According to HSE06 on r2SCAN geometries, a Zn atom (bonded to 4 O at 1.94 to 2.02 Å) in gallium zinc oxide (amorphous, 5 Ga per 1 Zn) (defect-free quenched configuration #3) (remark: such values missed their lab check; a learned potential made the glass) has a quadrupole coupling C_Q of ⁶⁷Zn of 31.9 MHz. At the r2SCAN meta-GGA level, a Zn atom (bonded to 4 O at 1.90 to 2.03 Å) (the 4th highest in coupling of 4 such) in indium zinc oxide (amorphous, 1 In per 3 Zn) (defect-free quenched configuration #5) (remark: such values missed their lab check; a learned potential made the glass) shows a quadrupole coupling C_Q of ⁶⁷Zn of -22.8 MHz and a field-gradient asymmetry η of 0.55.